Crystal; Symmetry; System; Functional; Remark; Result; expt.
WMo3N4; P3m1; P3m1 order with 12% unlike pairs; DFT (PBEsol); doubtful: it includes the strain energy of another functional's geometry; energy relative to the P-6m2 ordering -18.49 meV atom⁻¹; -
PbAl2O4; Ama2; -; DFT (PBE); -; direction-averaged hole mass mh (harmonic mean) 1.616 mₑ; -
Hf1 O6 Pb2 Ti1; P4mm; -; HSE06 hybrid DFT; -; calculated energy gap 3.00 eV; -
AgAlO2; R3m; -; r2SCAN meta-GGA; doubtful; direction-averaged hole mass mh (harmonic mean) 1.415 mₑ; -
zinc-blende InP; F-43m; -; rSCAN; -; calculated energy gap 1.01 eV; band gap = 1.35 eV (cubic (-43m))
NaScMnO4; Imma; -; PBE+U; -; maximum local spin moment 3.180 μB; -
pyrite-type PtP2; Pa-3; -; MACE-MPA-0 (machine-learned potential); -; bulk modulus B0 182 GPa; -
Al1 Au2 Ga1 S1 Se3; P3m1; -; PBE+D3(BJ); -; formation enthalpy -0.19 eV/atom; -
LuScSi2O7; C2; -; DFT (PBE); -; formation enthalpy -3.23 eV/atom; -
As1 In2 P1; P-4m2; -; r2SCAN meta-GGA; -; softest optical mode frequency at q = 0 (negative if unstable) 65.40 1/cm; -
Cu2 O4 Zn1; I4_1/amd; -1% (110) biaxial strain; CHGNet 0.3.0 (machine-learned potential); -; volume per atom 11.4 Å³ per atom; -
S2 W1; Pa-3; pressure: 0.5 GPa; PET-OMat-S (machine-learned potential); doubtful: it includes the strain energy of another functional's geometry; enthalpy relative to the R3m phase 655.3 meV atom⁻¹; -